DFT results

When Ca2Co(CN)2 (space group Ibam) is calculated with r²SCAN, the resistivity–mean free path product along the worst axis is 178 ×10⁻¹⁶ Ω m² and the transport spin polarization is 28 %.